First-principles data

* intermetallic BaAg3Cd2 (No. 191), (10-10) slab: r2SCAN surface energy 0.65 J/m²
* intermetallic TiMnSn4 (No. 180), (10-11) slab: r2SCAN surface energy 0.81 J/m²
* intermetallic Pt6AuZn5 (No. 71), (123) slab: r2SCAN surface energy 1.44 J/m²
* Fe8Ga2Si (iron gallium silicide) (No. 12), (10-1) slab: r2SCAN surface energy 2.03 J/m²
* Nb2Mn3Al (P63/mmc), (11-20) surface: r2SCAN surface energy 2.27 J/m²
* Zr6ON2 (Pnnm), (110) surface: r2SCAN surface energy 2.01 J/m²
* Hf2ZnN (hafnium zinc nitride) (No. 63), (041) slab: r²SCAN+rVV10 surface energy 2.32 J/m²
* PtTeI2 (P21/m), (11-1) surface: r²SCAN+rVV10 surface energy 0.24 J/m²
* Ca2PtN2 (calcium platinum nitride) (No. 71), (010) slab: r2SCAN surface energy 1.08 J/m²
* β-PbTeO3, (201) slab: r2SCAN surface energy 0.33 J/m²
* SrMgPt (Pnma), (112) surface: r2SCAN surface energy 0.78 J/m²
* Sr3Ta2O8 (I41/a), (100) surface: r2SCAN surface energy 0.86 J/m²
* LaMg3Ga2 (P6/mmm), (11-20) surface: r2SCAN surface energy 0.91 J/m²
* intermetallic Ti3Co4Cu (No. 166), (11-20) slab: r2SCAN surface energy 2.40 J/m²
* Cu2MgIn2S5 (Cm), (71-2) surface: r2SCAN surface energy 0.57 J/m²
* N2O (No. 62), (010) slab: r²SCAN+rVV10 surface energy 0.11 J/m²
* rutile MgF2 (P42/mnm), (101) surface: r2SCAN surface energy 0.90 J/m²
* Sr2Ta2O7 (Cmcm), (010) surface: r2SCAN surface energy 0.55 J/m²
* Th2Zn2Te (thorium zinc telluride) (No. 166), (0001) slab: r²SCAN+rVV10 surface energy 1.22 J/m²
* intermetallic PaSc2Fe (No. 62), (010) slab: r2SCAN surface energy 1.38 J/m²
* RbAuS3 (rubidium gold sulfide) (No. 15), (001) slab: r²SCAN+rVV10 surface energy 0.22 J/m²
* Zr4Al5 (I4/mmm), (001) surface: r2SCAN surface energy 1.83 J/m²
* Al2Sn4O10(O2) (No. 2), (001) slab: r²SCAN+rVV10 surface energy 0.73 J/m²
* intermetallic LaCuAl6 (No. 123), (001) slab: r2SCAN surface energy 1.10 J/m²
* Zn3BeTe4 (I-42m), (001) surface: r²SCAN+rVV10 surface energy 0.65 J/m²
* SnSeS (P3m1), (0001) surface: r²SCAN+rVV10 surface energy 0.15 J/m²
* orthorhombic perovskite NdScO3, (001) slab: r2SCAN surface energy 1.48 J/m²
* CaZnBi2 (I4/mmm), (107) surface: r2SCAN surface energy 0.45 J/m²
* Sr6Nb2O11 (strontium niobium oxide) (No. 1), (2-10) slab: r²SCAN+rVV10 surface energy 1.18 J/m²
* Sc3P2Te (P63/mmc), (0001) surface: r2SCAN surface energy 1.01 J/m²
* Ga5As3S3 (No. 8), (110) slab: r²SCAN+rVV10 (remark: may be polar) surface energy 0.87 J/m²
* PuNi3-type YNi3, (10-11) slab: r2SCAN surface energy 1.85 J/m²